Calculated properties

crystal	symmetry	case	theory	remark	result
HfWO₅	No. 31	(100)-plane biaxial strain: +2%	DFT-r2SCAN	-	mh* (harmonic average over directions) 1.540 m₀; average in-plane normal stress (+ tensile, − compressive) 6.357 GPa
AlNbO4	P-4m2	on the lattice of ScNbO4	DFT-PBE	-	mh* (harmonic average over directions) 1.014 m₀
CaSnMoO₆	No. 149	-	DFT-PBEsol	doubtful	mh* (harmonic average over directions) 4.164 m₀
beta-Li₂TiO₃	-	(100)-plane biaxial strain: +1%	DFT-PBE	-	mh* (harmonic average over directions) 1.219 m₀; strain energy per atom 0.875 meV per atom; average in-plane normal stress (+ tensile, − compressive) 1.777 GPa
InGa₃Se₃S	No. 156	-	r2SCAN+D4	-	mh* (harmonic average over directions) 0.301 m₀
HfCl4	P2/c	-3% uniaxial strain along [001]	optB88-vdW	doubtful	mh* (harmonic average over directions) 3.005 m₀
Ba₂HfZrO₆	No. 225	at 6 GPa	DFT-PBE	doubtful	mh* (harmonic average over directions) 1.186 m₀
Ca₅ZnO₆	No. 187	(0001)-plane biaxial strain: +1.5%	DFT-r2SCAN	-	mh* (harmonic average over directions) 3.319 m₀; strain energy per atom 3.591 meV per atom; average in-plane normal stress (+ tensile, − compressive) 2.578 GPa
Sc₄In₃YN₈	No. 6	(001)-plane biaxial strain: +1.6%	DFT-r2SCAN	-	mh* (harmonic average over directions) 0.781 m₀; average in-plane normal stress (+ tensile, − compressive) 6.673 GPa
ordered AlSe₀.₇₅S₀.₂₅	No. 156	constrained to the Ga₄Se₃S lattice	DFT (LDA)	-	mh* (harmonic average over directions) 0.405 m₀
HfGeO₄	No. 113	-	DFT-PBE	-	mh* (harmonic average over directions) 1.952 m₀; modulus of rigidity (Hill average) 110.0 GPa; polycrystalline Young's modulus (Hill) 279.4 GPa; elastic stiffness coefficient c11 264.6 GPa; elastic stiffness coefficient c12 158.6 GPa
Ba3SrTa2O9	P-3m1	-	r2SCAN+rVV10	-	mh* (harmonic average over directions) 1.562 m₀
WMoSe₂Te₂	No. 156	at 1 GPa	PBE+D3(BJ)	-	mh* (harmonic average over directions) 1.011 m₀
YAgSTe	No. 25	(001)-plane biaxial strain: +2%	DFT-r2SCAN	-	mh* (harmonic average over directions) 0.664 m₀; strain energy per atom 5.957 meV per atom; average in-plane normal stress (+ tensile, − compressive) 1.861 GPa
AlB₃N₂P₂	No. 25	-	rev-vdW-DF2	-	mh* (harmonic average over directions) 0.374 m₀
Li₃PO₄	No. 139	-	DFT-r2SCAN	-	mh* (harmonic average over directions) 1.429 m₀
TaSbV₂O₁₀	No. 75	(001)-plane biaxial strain: -1.6%	DFT-PBEsol	-	mh* (harmonic average over directions) 2.238 m₀; strain energy per atom 3.369 meV per atom; average in-plane normal stress (+ tensile, − compressive) -2.286 GPa
orthorhombic SiS₂	No. 72	(001)-plane biaxial strain: +1.6%	r2SCAN+D4	-	mh* (harmonic average over directions) 1.711 m₀; strain energy per atom 0.854 meV per atom; average in-plane normal stress (+ tensile, − compressive) 0.320 GPa
ordered SnSe₁.₂₅S₀.₇₅	No. 8	-	DFT-r2SCAN	doubtful	mh* (harmonic average over directions) 0.652 m₀
antifluorite Na₂Se	-	-	DFT-PBEsol	doubtful	mh* (harmonic average over directions) 0.729 m₀
alpha-V₂O₅	No. 59	(100)-plane biaxial strain: +3%	DFT (LDA)	doubtful: it relaxed to a cell whose proportions differ from the given one's by over 8%	mh* (harmonic average over directions) 2.049 m₀; strain energy per atom 9.816 meV per atom; average in-plane normal stress (+ tensile, − compressive) 4.339 GPa
ordered Ga₀.₅Al₀.₅N	No. 26	uniaxial ε_[010] = -3%, ε⊥ = 0	DFT-PBEsol	-	mh* (harmonic average over directions) 0.666 m₀; strain energy per atom 11.22 meV per atom; applied uniaxial stress (σ > 0 for tension) -11.12 GPa
beta-tridymite SiO2	P63/mmc	+2.4% uniaxial strain along [11-20]	DFT-PBEsol	doubtful	mh* (harmonic average over directions) 1.552 m₀
GeSi5	P3m1	+2% uniaxial strain along [0001], other dimensions held	DFT (LDA)	-	mh* (harmonic average over directions) 0.182 m₀